According to HSE06, Rb2KLuF6 [P21/c] has a formation enthalpy of -3.4 eV atom⁻¹. According to r2SCAN, BaF8Sc2 [No. 12] has a formation enthalpy of -4.3 eV atom⁻¹. According to r2SCAN, LiMnTe2 [P3m1] has a formation enthalpy of -0.6 eV atom⁻¹. At the r2SCAN level, C4SiTi3 [No. 71] shows a formation enthalpy of -0.4 eV atom⁻¹. According to r2SCAN+rVV10, antimony trisulfide [No. 33] has a formation enthalpy of -0.3 eV atom⁻¹. As measured, Sb2S3 (orthorhombic, Pnma) has a formation enthalpy of -0.328 eV/atom. At the r2SCAN level, M-fergusonite dysprosium tantalate shows a formation enthalpy of -3.6 eV atom⁻¹. At the PBE level, NbSe4Tl3 [No. 217] shows a formation enthalpy of -0.6 eV atom⁻¹. At the r2SCAN+rVV10 level, Ag3KS3Tl2 [No. 11] shows a formation enthalpy of -0.4 eV atom⁻¹. At the r2SCAN level, magnesium thioaluminate [No. 122] shows a formation enthalpy of -1.3 eV atom⁻¹. According to r2SCAN, CTh2 [No. 59] has a formation enthalpy of -0.3 eV atom⁻¹. According to r2SCANh, CdGa2GeN4 [I-4] has a formation enthalpy of -0.3 eV atom⁻¹. At the r2SCAN+U level, F12Fe3K4 [No. 166] shows a formation enthalpy of -2.9 eV atom⁻¹. According to r2SCAN+rVV10, BaHgSe2 [Amm2] has a formation enthalpy of -1.4 eV atom⁻¹. At the r2SCAN level, AcFe2P2 [No. 139] shows a formation enthalpy of -0.9 eV atom⁻¹. At the r2SCAN+rVV10 level, Nb2S6Ta [No. 162] shows a formation enthalpy of -1.2 eV atom⁻¹. According to PBEsol, LiO2Sm [No. 62] has a formation enthalpy of -2.9 eV atom⁻¹. At the r2SCAN level, calcium peroxide [No. 14] shows a formation enthalpy of -2.2 eV atom⁻¹. In the lab, CaO2 (I4/mmm) shows a formation enthalpy of -157.5 kcal/mol. At the r2SCAN level, bismuth oxide [No. 62] shows a formation enthalpy of -1.2 eV atom⁻¹. In experiments on Bi2O3 (P21/c), the formation enthalpy is -578 kJ/mol (298 K). According to r2SCAN, FeN2Na2 [No. 72] has a formation enthalpy of -0.2 eV atom⁻¹. According to r2SCAN+U, F6NaW [No. 71] has a formation enthalpy of -2.9 eV atom⁻¹. As measured, F6NaW (phase not stated) has a formation enthalpy of -2211 kJ/mol (single crystal). At the rev-vdW-DF2 level, Cs2AgAuBr6 [I4/mmm] shows a formation enthalpy of -0.9 eV atom⁻¹. At the PBE level, Pt2HfAl [P63/mmc] shows a formation enthalpy of -1.1 eV atom⁻¹. At the r2SCAN level, CuKTe [No. 187] shows a formation enthalpy of -0.7 eV atom⁻¹. According to r2SCAN, CoGeReTa [No. 216] has a formation enthalpy of -0.1 eV atom⁻¹.